bare Ru(0001) surface, ordered monolayer of the carboxylic acid C19H38O2 (R-COOH → RCOO* + ½ H2, R = octadecyl), packing density 4.54 molecules/nm², 2 per supercell / optB88-vdW on rev-vdW-DF2 geometries (remark: not checked against measurements) / reaction energy per molecule relative to the uncoated surface and gas-phase molecules (negative = favorable): -3.49 eV
clean monoclinic ZrO₂(001), ordered monolayer of the alcohol C4H10O (R-OH → RO* + H*, R = butyl, H* on a surface anion), packing density 3.73 molecules/nm², 1 per supercell / optB88-vdW on rev-vdW-DF2 geometries (remark: this kind of calculation missed its lab check; such changes were mostly too negative; the surface may rebuild to a lower form) / ΔWF upon coating (vacuum-level offset, band bending not included): -1.30 eV
the reaction Sc(Me-amd)3* → Sc(Me-amd)2* + Me-amd* on Al/Sc-terminated Al3Sc(111) precovered with 2.0 Me-amd per nm², 2.03 nm² cell, Me-amd: N,N'-dimethylacetamidinate / RPBE//rev-vdW-DF2 (remark: the layer rearranges into a higher form than its reference, and a lower one may exist; the reactant is unbound in this method, so this means little) / activation barrier relative to the adsorbed reactant: 3.11 eV
wurtzite-type AlN containing O at 6.25% of anion sites and charge-balancing cation vacancies at 2.08% of cation sites, (0001) film at -1% biaxial strain, Al47N45O3 cell, uniform polarization reversal through the layered hexagonal structure / r²SCAN+rVV10 / P_sp (half the switching charge along c): 135.6 μC cm⁻² / average relative displacement of anions and cations on polarization reversal: 1.203 Å / effective charge per anion over the polarization reversal path: -2.87 e
a-SiC:H with 42 at.% H (modeled as Si₄₀C₄₄H₆₀), reaction Si-CH3 + HBr → Si-Br + CH4 of one molecule with one Si-CH3 bond, for cleavage of one typical Si–C bond of length 1.89 Å, Si center bound to 4 C, departing C bound to 3 H and 1 Si, angles at C of 111°, 111° and 112° to the bond / r²SCAN on r²SCAN+rVV10 geometries (remark: barely checked against measurements; the glass is a bond-switching model; probably about 0.2 eV too low, to judge by coupled cluster on molecules) / transition-state energy relative to the gas-phase molecule and pristine glass: 1.91 eV / reaction barrier measured from the molecule's most stable state beside the bond: 0.76 eV
Ge-H bond breaking of GeH₂(GeH₃)-H, modeling germanium, by water with the help of NH₃ in aqueous medium, extra explicit H2O: 3, etchant: 1 mol/L, pathway: direct, no adduct / ωB97M-V/SMD//B3LYP-D4 (remark: this method missed its lab check; the change with temperature is unreliable; ωB97M-V's barriers for Ge and SiGe are far above those from measured etch rates) / Gibbs free energy barrier at 80 °C (largest rise from the reactants or any preceding minimum): 159.2 kJ mol⁻¹ / log10(k_Eyring/s⁻¹) per bond at 80 °C with 1 mol/L etchant: -10.7
uncoated NiAl(110) substrate, ordered monolayer of the carboxylic acid C12H24O2 (R-COOH → RCOO* + ½ H2, R = undecyl), packing density 3.46 molecules/nm², 2 per supercell / rev-vdW-DF2 / number of gauche defects in the tails: 0 per cell / avg. no. of bonds to substrate: 2 per molecule / average O(molecule)–Al(surface) bond distance: 1.90 Å
In-Zn-O in the amorphous phase (In:Zn at. ratio 1:3), Zn atom (bonded to 3 O; to 4 O without the defect; 1.68 Å from the defect) at an O vacancy with one H 2.1 Å away (charge -1; as H on metal; the missing O was bonded to 2 In and 2 Zn; the metals nearest to the vacant site are Zn at 1.7 Å, In at 2.0 Å, Zn at 2.3 Å, In at 2.6 Å and Zn at 2.6 Å) / r2SCAN (remark: such values missed their lab check; a learned potential made the glass; it may ionize in a larger cell; metals trap two of the electrons, and in HSE06 such forms are almost never as stable as charge +1) / ⁶⁷Zn quadrupole coupling constant (C_Q): 15.0 MHz / asymmetry η_Q of the quadrupole coupling tensor: 0.59